compound, space group, system, functional, remark, result
Sc2Co2Al, Immm, -, PBEsol+SOC, -, density of states N(E) averaged over approximately EF ± 0.2 eV 0.822 states/eV per atom
CaAg6Sn2, P4/mmm, -, LDA, -, density of states N(E) averaged over approximately EF ± 0.2 eV 0.240 states/eV per atom
PdPtGe, P6_3mc, -1.2% biaxial strain parallel to (0001), GGA-PBEsol, -, density of states N(E) averaged over approximately EF ± 0.2 eV 0.326 states/eV per atom; E_strained − E_unstrained 2.999 meV per atom; mean in-plane stress σ∥ (positive = tensile) -2.572 GPa
CsCl-type TiRu, -, +0.75% uniaxial deformation along [111], SCAN, -, "density of states N(E) averaged over approximately EF ± 0.2 eV 0.210 states/eV per atom; Fermi velocity averaged over the Fermi surface 7.638 10⁵ m/s; E_strained − E_unstrained 0.848 meV per atom; σ (uniaxial, tension positive) 2.038 GPa"
Nb3WS6, R3, -, HSE, "doubtful: the average over energy may be far from the value at the Fermi level itself, and can even change the other way", density of states N(E) averaged over approximately EF ± 0.2 eV 0.462 states/eV per atom
NbRh5, Cmmm, "-2.4% biaxial strain in (010), no Poisson relaxation", GGA-PBEsol, -, density of states N(E) averaged over approximately EF ± 0.2 eV 0.771 states/eV per atom; E_strained − E_unstrained 36.09 meV per atom; mean in-plane stress σ∥ (positive = tensile) -17.71 GPa
Sc3GaO, Pm-3m, -, BEEF-vdW, -, density of states N(E) averaged over approximately EF ± 0.2 eV 0.623 states/eV per atom
Zr4CrN5, R-3m, +1.2% uniaxial deformation along [0001], GGA-PBEsol, doubtful, density of states N(E) averaged over approximately EF ± 0.2 eV 0.306 states/eV per atom; maximum site-projected spin moment 2.074 Bohr magnetons; E_strained − E_unstrained 1.482 meV per atom
Mn2Mo3Pt2Ni3, P4/mmm, -, PBEsol+SOC, -, density of states N(E) averaged over approximately EF ± 0.2 eV 0.877 states/eV per atom; maximum site-projected spin moment 3.241 Bohr magnetons; magnitude of the largest atomic orbital magnetic moment 0.021 Bohr magnetons
Hf3PO, Cmcm, on the lattice of Hf3PN, HSE, -, density of states N(E) averaged over approximately EF ± 0.2 eV 0.393 states/eV per atom
Sc6AlSn, P4/mmm, +4.5% shear strain between [001] and [100], LDA, -, density of states N(E) averaged over approximately EF ± 0.2 eV 1.689 states/eV per atom
K2BaIrO5, Immm, +1% biaxial strain parallel to (001), vdW-DF-cx, -, density of states N(E) averaged over approximately EF ± 0.2 eV 0.806 states/eV per atom
IrRu, P-3m1, -, r²SCAN, -, density of states N(E) averaged over approximately EF ± 0.2 eV 0.941 states/eV per atom; shear modulus (VRH average) 167.3 GPa; polycrystalline Young's modulus (Hill) 434.3 GPa; single-crystal elastic constant C11 635.8 GPa; single-crystal elastic constant C12 214.6 GPa; single-crystal elastic constant C13 212.0 GPa
CoAg, R-3m, +1.6% biaxial strain parallel to (0001), optB86b-vdW+SOC, -, density of states N(E) averaged over approximately EF ± 0.2 eV 1.172 states/eV per atom; maximum site-projected spin moment 1.738 Bohr magnetons; magnitude of the largest atomic orbital magnetic moment 0.100 Bohr magnetons
NbMoN2, P-6m2, -, LDA, -, density of states N(E) averaged over approximately EF ± 0.2 eV 0.453 states/eV per atom; Fermi velocity averaged over the Fermi surface 4.847 10⁵ m/s
AuAlTi2O6, P4/mmm, at 6 GPa, OFR2, "doubtful: the average over energy may be far from the value at the Fermi level itself, and can even change the other way", density of states N(E) averaged over approximately EF ± 0.2 eV 0.211 states/eV per atom
BaMgAg2Al, I-4m2, +1% uniaxial strain along [110], LAK, -, density of states N(E) averaged over approximately EF ± 0.2 eV 0.528 states/eV per atom
Ca8Co, Fm-3m, +0.75% uniaxial deformation along [110], r²SCAN, doubtful, density of states N(E) averaged over approximately EF ± 0.2 eV 0.753 states/eV per atom
PbZn4Te5, R-3m, at 3 GPa, r²SCAN, doubtful, density of states N(E) averaged over approximately EF ± 0.2 eV 0.223 states/eV per atom
BaSrIn2Sb2, P-3m1, on the lattice of BaSrAg2Sb2, SCAN, -, density of states N(E) averaged over approximately EF ± 0.2 eV 0.257 states/eV per atom
NbCrF6, P4/mmm, at the lattice parameters of NbMoF6, GGA-PBEsol, -, density of states N(E) averaged over approximately EF ± 0.2 eV 0.789 states/eV per atom; spin polarization ratio near the Fermi energy 36.21 %; maximum site-projected spin moment 3.014 Bohr magnetons
Hf4C2AsS, P-6m2, +0.5% uniaxial deformation along [0001], r²SCAN, -, "density of states N(E) averaged over approximately EF ± 0.2 eV 0.322 states/eV per atom; E_strained − E_unstrained 0.368 meV per atom; σ (uniaxial, tension positive) 1.344 GPa"
Ba4Pt, Pm-3m, -, r²SCAN, -, density of states N(E) averaged over approximately EF ± 0.2 eV 0.749 states/eV per atom
CaCu3PdZn2, Fmm2, -0.8% biaxial strain parallel to (001), GGA-PBEsol, doubtful, density of states N(E) averaged over approximately EF ± 0.2 eV 0.349 states/eV per atom
ZrSnS2Se2, -, "atomically thin sheet, strained +1% along both in-plane axes", LDA, -, density of states N(E) averaged over approximately EF ± 0.2 eV 0.155 states/eV per atom
La2NiAl4Ge2, I4/mmm, "+2.4% biaxial strain in (100), no Poisson relaxation", r²SCAN, -, density of states N(E) averaged over approximately EF ± 0.2 eV 0.508 states/eV per atom; E_strained − E_unstrained 13.55 meV per atom; mean in-plane stress σ∥ (positive = tensile) 4.368 GPa
La2TiN2Te2, I4/mmm, on the lattice of La2TiN2Se2, revTPSS, -, density of states N(E) averaged over approximately EF ± 0.2 eV 0.068 states/eV per atom
In2CAt2, P-3m1, -, rev-vdW-DF2, -, density of states N(E) averaged over approximately EF ± 0.2 eV 0.387 states/eV per atom
Ba2Ni4Sn3Bi, P-4m2, -, HSE, -, density of states N(E) averaged over approximately EF ± 0.2 eV 0.403 states/eV per atom
Ta2GaSe2, R-3m, -, LAK, -, density of states N(E) averaged over approximately EF ± 0.2 eV 0.421 states/eV per atom
Ti4B2SnPb, P2/m, -, HSE, -, density of states N(E) averaged over approximately EF ± 0.2 eV 0.219 states/eV per atom; shear modulus (VRH average) 75.53 GPa; polycrystalline Young's modulus (Hill) 187.0 GPa; Poisson's ratio (Voigt–Reuss–Hill average) 0.238; polycrystalline P-wave velocity 5.634 km s⁻¹; polycrystalline transverse sound velocity 3.304 km s⁻¹
MgScBi, P4/nmm, -, vdW-DF2, -, density of states N(E) averaged over approximately EF ± 0.2 eV 0.665 states/eV per atom